Task: estimate the harmonic transition-state theory on r²SCAN+rVV10//rev-vdW-DF2 result for the reaction IrF6* + BH2* → IrF5* + BH2F* on Ir(211) (remark: the same calculation in rev-vdW-DF2 missed its lab check on barriers; DFT didn't follow the whole path; further bonds break past the saddle).
Answer: log₁₀(k<sub>1</sub>/s⁻¹), forward step, per site with θ = 1 for each adsorbed reactant, T = 200 °C 7.7, log₁₀(k<sub>1</sub>/s⁻¹), forward step, per site with θ = 1 for each adsorbed reactant, T = 300 °C 8.6 and log₁₀(k<sub>1</sub>/s⁻¹), forward step, per site with θ = 1 for each adsorbed reactant, T = 400 °C 9.3

Task: estimate the harmonic transition-state theory on r²SCAN+rVV10//rev-vdW-DF2 result for the dissociation of adsorbed CH<sub>3</sub>C(CH<sub>2</sub>)(CH<sub>3</sub>)N into adsorbed CH<sub>3</sub>C(CH<sub>2</sub>)CH<sub>3</sub> and N on Mo(111) (remark: the same calculation in rev-vdW-DF2 missed its lab check on barriers).
Answer: log10 of the rate constant of the forward reaction in s⁻¹ at 200 °C 8.4, log10 of the rate constant of the forward reaction in s⁻¹ at 300 °C 9.3, log10 of the rate constant of the forward reaction in s⁻¹ at 400 °C 9.9 and lg(k<sub>rev</sub>/s⁻¹) at 300 °C, site-normalised, unit coverages 3.1

Q: What does harmonic transition-state theory on r²SCAN+rVV10//rev-vdW-DF2 give for the reaction Ru(EtCp)(dmpd)* → Ru(cyclo[C(CHCH3)CHCHCHCH])(dmpd)* + H* on Ru(0001) precovered with 1.3 dmpd per nm² (1.59 nm² cell, dmpd: 2,4-dimethylpentadienyl) (remark: the same calculation in rev-vdW-DF2 missed its lab check on clean surfaces' barriers; may be too fast, as any rise to the separated fragments isn't counted)?
A: The log10 of the rate constant of the forward reaction in s⁻¹ at 200 °C is 8.8, the log10 of the rate constant of the forward reaction in s⁻¹ at 300 °C is 9.5 and the log10 of the rate constant of the forward reaction in s⁻¹ at 400 °C is 10.0.

Task: estimate the harmonic transition-state theory on r²SCAN+rVV10//rev-vdW-DF2 result for RhAl(110), Al/Rh-terminated: CCCC* → 2 C2* (remark: the same calculation in rev-vdW-DF2 missed its lab check on barriers).
Answer: log10 of the rate constant of the forward reaction in s⁻¹ at 200 °C -0.6, log10 of the rate constant of the forward reaction in s⁻¹ at 300 °C 1.7, log10 of the rate constant of the forward reaction in s⁻¹ at 400 °C 3.4 and lg(k<sub>rev</sub>/s⁻¹) at 300 °C, site-normalised, unit coverages -3.8

Q: What does harmonic transition-state theory on RPBE//rev-vdW-DF2 give for surface decomposition of SiBr<sub>2</sub>Cl* to SiBr<sub>2</sub>* + Cl* on the Si termination of TiSi<sub>2</sub>(111) in the C54 phase?
A: The log10 of the rate constant of the forward reaction in s⁻¹ at 200 °C is 11.2, the log10 of the rate constant of the forward reaction in s⁻¹ at 300 °C is 11.4, the log10 of the rate constant of the forward reaction in s⁻¹ at 400 °C is 11.6 and the lg(k<sub>rev</sub>/s⁻¹) at 300 °C, site-normalised, unit coverages is 11.7.

Task: estimate the harmonic transition-state theory on optB88-vdW//rev-vdW-DF2 result for the reaction Al(CH3CH(CH2)CH3)2(dmap)* → Al(CH3CH(CH2)CH3)2* + dmap* on Al-terminated θ-CuAl2(001) (dmap: 1-dimethylamino-2-propoxide) (remark: the same calculation in rev-vdW-DF2 missed its lab check on barriers; the barrier may be too low, as DFT didn't follow the whole path; DFT didn't follow the whole path).
Answer: log10 of the rate constant of the forward reaction in s⁻¹ at 200 °C 4.6, log10 of the rate constant of the forward reaction in s⁻¹ at 300 °C 6.1, log10 of the rate constant of the forward reaction in s⁻¹ at 400 °C 7.2, lg(k<sub>rev</sub>/s⁻¹) at 300 °C, site-normalised, unit coverages 5.7 and log10 of the reactive sticking coefficient at 300 °C 0.0

Q: What does harmonic transition-state theory on rev-vdW-DF2 give for the reaction ScCpCl* → Sc(Cp)* + Cl* on Sc/Si-terminated ScSi(010) (axes c < a < b) (remark: this method missed its lab check on barriers; the program warned about an electronic state)?
A: The log10 of the rate constant of the forward reaction in s⁻¹ at 200 °C is 3.7, the log10 of the rate constant of the forward reaction in s⁻¹ at 300 °C is 5.4, the log10 of the rate constant of the forward reaction in s⁻¹ at 400 °C is 6.5 and the lg(k<sub>rev</sub>/s⁻¹) at 300 °C, site-normalised, unit coverages is 11.9.

Task: estimate the harmonic transition-state theory on rev-vdW-DF2 result for the formation of Al(CH<sub>3</sub>CH(CH<sub>2</sub>)CH<sub>3</sub>)2* and (Cp)* from Al(CH<sub>3</sub>CH(CH<sub>2</sub>)CH<sub>3</sub>)2(Cp)* on CoAl(110) terminated by both Al and Co atoms (remark: this method missed its lab check on barriers; the barrier may be too low, as DFT didn't follow the whole path).
Answer: log10 of the rate constant of the forward reaction in s⁻¹ at 200 °C 6.9, log10 of the rate constant of the forward reaction in s⁻¹ at 300 °C 8.1, log10 of the rate constant of the forward reaction in s⁻¹ at 400 °C 9.0, lg(k<sub>rev</sub>/s⁻¹) at 300 °C, site-normalised, unit coverages 6.6 and log10 of the reactive sticking coefficient at 300 °C 0.0

Q: What does harmonic transition-state theory on rev-vdW-DF2 give for *CH2CHC(O)CHCHC + *O → *CH2CHC(O)CHCC + *OH on Rh(211) (remark: this method missed its lab check on barriers)?
A: The log₁₀(k<sub>1</sub>/s⁻¹), forward step, per site with θ = 1 for each adsorbed reactant, T = 200 °C is 1.1, the log₁₀(k<sub>1</sub>/s⁻¹), forward step, per site with θ = 1 for each adsorbed reactant, T = 300 °C is 3.2, the log₁₀(k<sub>1</sub>/s⁻¹), forward step, per site with θ = 1 for each adsorbed reactant, T = 400 °C is 4.7 and the lg(k<sub>rev</sub>/s⁻¹) at 300 °C, site-normalised, unit coverages is 2.1.

Q: What does harmonic transition-state theory on RPBE//rev-vdW-DF2 give for TiNF<sub>2</sub>* decomposition to TiF<sub>2</sub>* + N* on the mixed N–Ti termination of TiN(100)?
A: The log10 of the rate constant of the forward reaction in s⁻¹ at 200 °C is -17.4, the log10 of the rate constant of the forward reaction in s⁻¹ at 300 °C is -12.1, the log10 of the rate constant of the forward reaction in s⁻¹ at 400 °C is -8.3 and the lg(k<sub>rev</sub>/s⁻¹) at 300 °C, site-normalised, unit coverages is 10.9.

Task: estimate the harmonic transition-state theory on r²SCAN+rVV10//rev-vdW-DF2 result for NH* dissociation into H* and N* on the Si-terminated (10-11) surface of hexagonal MoSi<sub>2</sub> (remark: the same calculation in rev-vdW-DF2 missed its lab check on barriers).
Answer: log10 of the rate constant of the forward reaction in s⁻¹ at 200 °C -1.3, log10 of the rate constant of the forward reaction in s⁻¹ at 300 °C 1.3, log10 of the rate constant of the forward reaction in s⁻¹ at 400 °C 3.1 and lg(k<sub>rev</sub>/s⁻¹) at 300 °C, site-normalised, unit coverages 5.3

Task: estimate the harmonic transition-state theory on RPBE//rev-vdW-DF2 result for the dissociation of adsorbed CHCHCHCHCHCH into adsorbed CHCHCHCHCHC and H on Ni(111).
Answer: log10 of the rate constant of the forward reaction in s⁻¹ at 200 °C 7.3, log10 of the rate constant of the forward reaction in s⁻¹ at 300 °C 8.3, log10 of the rate constant of the forward reaction in s⁻¹ at 400 °C 9.1 and lg(k<sub>rev</sub>/s⁻¹) at 300 °C, site-normalised, unit coverages 8.0